DFT results

NbVCo2Sb2 (P-4m2)
functional: rSCAN
remark: doubtful: it includes the strain energy of another functional's geometry
energy of formation: -0.26 eV/atom

tetragonal titanium tritelluride (TiTe₃) (P4/mmm, #123)
functional: DFT (PBEsol)
energy of formation: -0.03 eV/atom

rhombohedral La₂NiAg intermetallic (R3m, #160)
functional: mBEEF
remark: doubtful: it includes the strain energy of another functional's geometry
energy of formation: -0.25 eV/atom

orthorhombic Au₃Al intermetallic (Immm, #71)
functional: PET-OMat-S (machine-learned potential)
energy of formation: -0.26 eV/atom

K2CrOCl5 (Cm)
functional: vdW-DF-cx
remark: doubtful: it includes the strain energy of another functional's geometry
energy of formation: -1.71 eV/atom

orthorhombic Ta₃Nb₅Au₂ intermetallic (Amm2, #38)
functional: DFT (PBEsol)
energy of formation: -0.07 eV/atom

tetragonal TaNb₂W₃ intermetallic (P4/mmm, #123)
functional: SCAN
energy of formation: -0.04 eV/atom

tetragonal scandium zirconium germanide (ScZr₃Ge₂) (P4̄m2, #115)
functional: MACE-MPA-0 (machine-learned potential)
energy of formation: -0.68 eV/atom